## Sc6GeTe2Se3 (C2/m)
r²SCAN results
Fermi-level density of states: 0.49 per eV per atom

## AsCaGeNi₂ (I4mm, tetragonal)
r²SCAN results
Fermi-level density of states: 0.60 per eV per atom

## Ba₂CaPd₉ (R3̄m, rhombohedral)
r²SCAN results
Fermi-level density of states: 0.82 per eV per atom

## In₂Rh₂Y (P2₁/m, monoclinic)
r²SCAN results
Fermi-level density of states: 0.56 per eV per atom

## B₂Co₅MnTi₂ (P4/mbm, tetragonal)
r²SCAN results
Fermi-level density of states: 0.32 per eV per atom

## Pd₆SbZr (P4/mmm, tetragonal)
r²SCAN results
Fermi-level density of states: 0.49 per eV per atom

## BaMo₆Se₆ (P6̄, hexagonal)
r²SCAN results
Fermi-level density of states: 0.039 per eV per atom

## Ga₂LaNi (R3̄m, rhombohedral)
r²SCAN results
Fermi-level density of states: 0.60 per eV per atom

## Ti2NbRh2Al5 (P4/mbm)
r²SCAN results
Fermi-level density of states: 0.27 per eV per atom

## Ca₆NP₂S (P2₁/c, monoclinic)
r²SCAN results
Fermi-level density of states: 0.16 per eV per atom

## PtRuZr₆ (I4/mmm, tetragonal)
r²SCAN results
Fermi-level density of states: 1.01 per eV per atom

## Cu₄Y (I4/mmm, tetragonal)
r²SCAN results
Fermi-level density of states: 0.40 per eV per atom